Computed values

LAK on r2SCAN geometries run on a-InGaZnO (In:Ga:Zn = 4:2:3), O atom (bonded to 3 In and 1 Zn; 3.09 Å from the defect) at an O vacancy (charge +2; the missing O was bonded to 2 In and 2 Ga; nearest metals Ga at 2.3 Å, In at 2.3 Å, Ga at 2.6 Å, In at 2.6 Å and In at 3.4 Å) (remark: such values missed their lab check; a learned potential made the glass) finished: oxygen-17 quadrupolar coupling C_Q = 1.50 MHz
r2SCAN run on amorphous In-Ga-Zn oxide (In:Ga:Zn = 1:1:4), O atom (bonded to 1 In and 2 Ga; 2.81 Å from the defect) at interstitial H (charge -1; as H on metal; nearest metals Zn at 1.6 Å, Zn at 1.7 Å, Zn at 2.9 Å, Ga at 3.2 Å and In at 3.5 Å) (remark: such values missed their lab check; a learned potential made the glass; usually not the lowest form at this charge; includes a lasting rearrangement of the glass) finished: oxygen-17 quadrupolar coupling C_Q = 4.83 MHz, EFG tensor asymmetry = 0.62
LAK on r2SCAN geometries run on low-density a-InGaZnO4 (ρ = 4.75 g/cm³), O atom (bonded to 1 Ga and 2 Zn; 3.77 Å from the defect) at an O vacancy (charge 0; the missing O was bonded to 3 In; nearest metals In at 1.7 Å, In at 1.9 Å, In at 2.0 Å, Zn at 3.1 Å and Zn at 3.4 Å) (remark: such values missed their lab check; a learned potential made the glass; the sign means little, as η is near 1) finished: oxygen-17 quadrupolar coupling C_Q = 4.21 MHz
LAK on r2SCAN geometries run on Ga-Zn-O in the amorphous phase (Ga:Zn at. ratio 5:1), O atom (bonded to 2 Ga and 1 Zn; 3.45 Å from the defect) at an O vacancy (charge +2; the missing O was bonded to 2 Ga and 1 Zn; nearest metals Ga at 2.0 Å, Zn at 2.4 Å, Ga at 2.9 Å, Ga at 3.0 Å and Ga at 3.1 Å) (remark: such values missed their lab check; a learned potential made the glass; includes a lasting rearrangement of the glass) finished: oxygen-17 quadrupolar coupling C_Q = 4.76 MHz
HSE06 on r2SCAN geometries run on amorphous In-Zn oxide (In:Zn = 5:1), O atom (bonded to 4 In; 3.93 Å from the defect) at an O vacancy (charge 0; the missing O was bonded to 4 In; nearest metals In at 2.0 Å, In at 2.1 Å, In at 2.3 Å, In at 2.4 Å and In at 3.5 Å) (remark: such values missed their lab check; a learned potential made the glass; it may ionize in a larger cell) finished: oxygen-17 quadrupolar coupling C_Q = 2.91 MHz
LAK on r2SCAN geometries run on a-InGaZnO (In:Ga:Zn = 5:1:3), O atom (bonded to 4 In at 2.16 to 2.23 Å), defect-free, quenched sample 2 (remark: such values missed their lab check; a learned potential made the glass) finished: oxygen-17 quadrupolar coupling C_Q = 2.29 MHz
LAK on r2SCAN geometries run on Ga-Zn-O in the amorphous phase (Ga:Zn at. ratio 1:1), O atom (bonded to 1 Ga and 2 Zn; to 2 Ga and 2 Zn without the defect; 3.31 Å from the defect) at interstitial H (charge +1; as a hydroxyl; nearest metals Ga at 2.4 Å, Ga at 2.6 Å, Zn at 2.6 Å, Zn at 2.6 Å and Zn at 2.6 Å) (remark: such values missed their lab check; a learned potential made the glass; includes a lasting rearrangement of the glass) finished: oxygen-17 quadrupolar coupling C_Q = 3.96 MHz
r2SCAN run on amorphous In-Ga-Zn oxide (In:Ga:Zn = 1:2:1), O atom (bonded to 1 In and 2 Zn; 2.78 Å from the defect) at an O vacancy holding one H (charge +1; as H on metal; the missing O was bonded to 1 Ga and 3 Zn; nearest metals Zn at 1.7 Å, Zn at 1.9 Å, Zn at 2.1 Å, Ga at 2.7 Å and In at 3.5 Å) (remark: such values missed their lab check; a learned potential made the glass) finished: oxygen-17 quadrupolar coupling C_Q = 4.79 MHz, EFG tensor asymmetry = 0.23
r2SCAN run on amorphous In-Zn oxide (In:Zn = 1:1), O atom (bonded to 4 Zn; 3.94 Å from the defect) at an O vacancy (charge 0; the missing O was bonded to 1 In and 3 Zn; nearest metals In at 1.5 Å, Zn at 1.7 Å, Zn at 2.4 Å, Zn at 2.4 Å and In at 3.4 Å) (remark: such values missed their lab check; a learned potential made the glass) finished: oxygen-17 quadrupolar coupling C_Q = 2.15 MHz, EFG tensor asymmetry = 0.34
HSE06 on r2SCAN geometries run on amorphous Ga-Zn oxide (Ga:Zn = 1:5), O atom (bonded to 1 Ga and 2 Zn at 1.84 to 1.95 Å), defect-free, quenched sample 1 (remark: such values missed their lab check; a learned potential made the glass; the sign means little, as η is near 1) finished: oxygen-17 quadrupolar coupling C_Q = -4.01 MHz
r2SCAN with semicore states run on a-InGaZnO (In:Ga:Zn = 2:1:2), O atom (bonded to 3 In and 1 Zn at 2.11 to 2.22 Å), defect-free, quenched sample 3 (remark: such values missed their lab check; a learned potential made the glass) finished: oxygen-17 quadrupolar coupling C_Q = 3.31 MHz
HSE06 on r2SCAN geometries run on Ga-Zn-O in the amorphous phase (Ga:Zn at. ratio 2:1), O atom (bonded to 2 Ga and 1 Zn; 3.88 Å from the defect) at interstitial H (charge +1; as a hydroxyl; nearest metals Ga at 2.4 Å, Ga at 2.5 Å, Zn at 2.8 Å, Zn at 2.9 Å and Zn at 3.3 Å) (remark: such values missed their lab check; a learned potential made the glass; includes a lasting rearrangement of the glass) finished: oxygen-17 quadrupolar coupling C_Q = 5.73 MHz
r2SCAN run on a-InGaZnO (In:Ga:Zn = 1:3:2), O atom (bonded to 2 In and 2 Zn; 3.54 Å from the defect) at interstitial H (charge -1; as a hydroxyl; nearest metals Zn at 2.6 Å, In at 2.6 Å, In at 2.7 Å, Ga at 3.0 Å and Ga at 3.1 Å) (remark: such values missed their lab check; a learned potential made the glass; metals trap two of the electrons, and in HSE06 such forms are almost never as stable as charge +1) finished: oxygen-17 quadrupolar coupling C_Q = 2.75 MHz, EFG tensor asymmetry = 0.49
r2SCAN run on a-InGaZnO (In:Ga:Zn = 10:1:1), O atom (bonded to 3 In; 3.28 Å from the defect) at an O vacancy (charge 0; the missing O was bonded to 2 In and 1 Zn; nearest metals In at 1.7 Å, In at 1.9 Å, Zn at 2.1 Å, In at 3.4 Å and In at 3.5 Å) (remark: such values missed their lab check; a learned potential made the glass; it may ionize in a larger cell) finished: oxygen-17 quadrupolar coupling C_Q = 3.97 MHz, EFG tensor asymmetry = 0.63
r2SCAN run on a-InGaZnO (In:Ga:Zn = 3:2:1), O atom (bonded to 2 In, 1 Ga and 1 Zn; 2.59 Å from the defect) at an O vacancy holding one H (charge -1; as H on metal; the missing O was bonded to 2 In and 1 Zn; nearest metals In at 2.0 Å, Zn at 2.3 Å, In at 2.5 Å, Ga at 2.8 Å and Ga at 3.4 Å) (remark: such values missed their lab check; a learned potential made the glass; it may ionize in a larger cell; metals trap two of the electrons, and in HSE06 such forms are almost never as stable as charge +1) finished: oxygen-17 quadrupolar coupling C_Q = -3.44 MHz, EFG tensor asymmetry = 0.75
LAK on r2SCAN geometries run on amorphous In-Ga-Zn oxide (In:Ga:Zn = 3:1:1), O atom (bonded to 3 In at 2.05 to 2.14 Å), defect-free, quenched sample 3 (remark: such values missed their lab check; a learned potential made the glass) finished: oxygen-17 quadrupolar coupling C_Q = 4.33 MHz
r2SCAN run on a-InGaZnO (In:Ga:Zn = 3:1:2), O atom (bonded to 1 In, 1 Ga and 1 Zn; 3.26 Å from the defect) at an O vacancy holding one H (charge +1; as H on metal; the missing O was bonded to 3 In; nearest metals In at 2.1 Å, In at 2.2 Å, In at 2.6 Å, Zn at 3.3 Å and Zn at 3.5 Å) (remark: such values missed their lab check; a learned potential made the glass) finished: oxygen-17 quadrupolar coupling C_Q = 5.02 MHz, EFG tensor asymmetry = 0.73
r2SCAN run on a-InGaZnO (In:Ga:Zn = 2:1:1), O atom (bonded to 2 In and 1 Ga; 3.69 Å from the defect) at an O vacancy (charge +2; the missing O was bonded to 4 In; nearest metals In at 2.1 Å, In at 2.2 Å, In at 2.6 Å, In at 2.9 Å and In at 3.5 Å) (remark: such values missed their lab check; a learned potential made the glass) finished: oxygen-17 quadrupolar coupling C_Q = 4.84 MHz, EFG tensor asymmetry = 0.10
HSE06 on r2SCAN geometries run on Ga2O3 in the amorphous phase, O atom (bonded to 3 Ga; 3.82 Å from the defect) at an O vacancy holding one H (charge -1; as H on metal; the missing O was bonded to 4 Ga; nearest metals Ga at 1.2 Å, Ga at 1.5 Å, Ga at 3.2 Å, Ga at 3.4 Å and Ga at 3.4 Å) (remark: such values missed their lab check; a learned potential made the glass; metals trap two of the electrons, and in HSE06 such forms are almost never as stable as charge +1) finished: oxygen-17 quadrupolar coupling C_Q = 5.91 MHz
r2SCAN run on In-Zn-O in the amorphous phase (In:Zn at. ratio 2:1), O atom (bonded to 3 In; 3.34 Å from the defect) at an O vacancy (charge 0; the missing O was bonded to 3 In; nearest metals In at 1.7 Å, In at 1.8 Å, In at 2.8 Å, In at 3.3 Å and In at 3.7 Å) (remark: such values missed their lab check; a learned potential made the glass) finished: oxygen-17 quadrupolar coupling C_Q = 4.67 MHz, EFG tensor asymmetry = 0.65
HSE06 on r2SCAN geometries run on In-Ga-O in the amorphous phase (In:Ga at. ratio 2:1), O atom (bonded to 4 In; 3.88 Å from the defect) at interstitial H (charge -1; as a hydroxyl; nearest metals In at 2.5 Å, Ga at 2.5 Å, In at 2.6 Å, In at 2.6 Å and In at 2.9 Å) (remark: such values missed their lab check; a learned potential made the glass; it may ionize in a larger cell; metals trap two of the electrons, and in HSE06 such forms are almost never as stable as charge +1; includes a lasting rearrangement of the glass) finished: oxygen-17 quadrupolar coupling C_Q = -2.63 MHz
HSE06 on r2SCAN geometries run on In-Zn-O in the amorphous phase (In:Zn at. ratio 1:5), O atom (bonded to 1 In and 3 Zn; 3.22 Å from the defect) at an O vacancy holding one H (charge -1; as H on metal; the missing O was bonded to 3 In; nearest metals In at 2.1 Å, In at 2.1 Å, In at 2.3 Å, In at 3.5 Å and Zn at 3.5 Å) (remark: such values missed their lab check; a learned potential made the glass; it may ionize in a larger cell; metals trap two of the electrons, and in HSE06 such forms are almost never as stable as charge +1) finished: oxygen-17 quadrupolar coupling C_Q = 2.86 MHz
HSE06 on r2SCAN geometries run on In-Ga-O in the amorphous phase (In:Ga at. ratio 1:1), O atom (bonded to 1 In and 2 Ga; 3.88 Å from the defect) at interstitial H (charge +1; as a hydroxyl; nearest metals Ga at 2.4 Å, In at 2.7 Å, Ga at 2.8 Å, In at 2.9 Å and In at 3.1 Å) (remark: such values missed their lab check; a learned potential made the glass; includes a lasting rearrangement of the glass) finished: oxygen-17 quadrupolar coupling C_Q = 6.43 MHz
r2SCAN run on amorphous In-Ga-Zn oxide (In:Ga:Zn = 4:1:1), O atom (bonded to 3 In and 1 Ga; 3.51 Å from the defect) at interstitial H (charge +1; as a hydroxyl; nearest metals In at 2.6 Å, Zn at 2.6 Å, In at 2.7 Å, In at 2.8 Å and Ga at 3.2 Å) (remark: such values missed their lab check; a learned potential made the glass) finished: oxygen-17 quadrupolar coupling C_Q = -2.82 MHz, EFG tensor asymmetry = 0.84
HSE06 on r2SCAN geometries run on a-InGaZnO (In:Ga:Zn = 1:3:6), O atom (neighbours Ga at 1.83 Å (which has 4 O), Zn at 1.85 Å (3 O), Zn at 1.94 Å (3 O); 2.5 Å from the defect) at an O vacancy holding one H (charge +1; as H on metal; the missing O was bonded to 2 Ga and 1 Zn; nearest metals Ga at 1.8 Å, Zn at 2.3 Å, Ga at 2.3 Å, Zn at 3.1 Å and Ga at 3.1 Å) (remark: such values missed their lab check; a learned potential made the glass) finished: oxygen-17 quadrupolar coupling C_Q = 5.43 MHz, EFG tensor asymmetry = 0.26
HSE06 on r2SCAN geometries run on amorphous In-Ga oxide (In:Ga = 1:2), O atom (bonded to 1 In and 2 Ga; 3.00 Å from the defect) at interstitial H (charge -1; as H on metal; nearest metals Ga at 1.5 Å, In at 3.0 Å, In at 3.0 Å, Ga at 3.1 Å and Ga at 3.2 Å) (remark: such values missed their lab check; a learned potential made the glass; usually not the lowest form at this charge) finished: oxygen-17 quadrupolar coupling C_Q = 5.45 MHz
LAK on r2SCAN geometries run on amorphous In-Zn oxide (In:Zn = 1:2), O atom (neighbours Zn at 2.03 Å (which has 5 O), In at 2.09 Å (3 O), In at 2.11 Å (5 O), Zn at 2.14 Å (4 O); 2.93 Å from the defect) at an O vacancy (charge 0; the missing O was bonded to 3 In and 1 Zn; nearest metals In at 1.2 Å, Zn at 2.1 Å, In at 2.3 Å, In at 3.1 Å and In at 3.2 Å) (remark: such values missed their lab check; a learned potential made the glass; the structure isn't a minimum in HSE06; the sign means little, as η is near 1) finished: oxygen-17 quadrupolar coupling C_Q = 2.48 MHz, EFG tensor asymmetry = 0.93